DFT results

BiSb4Te7 (space group P-3m1) by optB86b-vdW => E_f -0.10 eV per atom